Simulation summary

| Compound | Symmetry | Method | Total magnetic moment per atom [Bohr magnetons per atom] |
|---|---|---|---|
| Mn4GeSi | P4mm | DFT-r2SCAN | 0.00 |
| Pt₄Si₃As | P2₁ | DFT-PBEsol | 0.00 |
| LuNiAs | F4̄3m | DFT-r2SCAN | 0.00 |
| NaInSi₂O₆ pyroxene | - | DFT-HSE06 | 0.00 |
| Bi3GeVMoO12 | Cc | DFT-r2SCAN | 0.00 |
| MgPdAl | Pnma | DFT-r2SCAN | 0.00 |
| Ca7Cu16ZnO32 | P-4 | r2SCAN+U | 0.00 |
| As2Se2S | Pnma | r2SCAN+D4 | 0.00 |